ωB97X-D3(BJ) predicts that the gas-phase silylation reaction ZrCl4 + Si2Cl6 → Zr(SiCl3)Cl3 + SiCl4 has a length of the newly formed Si–Cl bond in the second product of 2.02 Å, a second-product Mayer bond order for the newly created Si–Cl bond of 1.25 and a Si Hirshfeld charge (product 2) of 0.34 e.
ωB97X-D3(BJ) predicts that the gas-phase Rh(hfac)(CO) + SiH2Cl2 oxidative addition yielding Rh(SiH2Cl)(hfac)Cl(CO) (hfac: hexafluoroacetylacetonate) has an internuclear distance R(Si-Cl) of the ruptured bond in the reaction product of 2.63 Å, a Mayer bond index for the cleaved Si-Cl bond in the product of 0.28, a newly formed Rh–Si bond distance in the product of 2.29 Å, a Mayer bond index for the Rh-Si bond formed in the product of 0.89, a newly formed Rh–Cl bond distance in the product of 2.29 Å and a Mayer bond index for the Rh-Cl bond formed in the product of 0.90.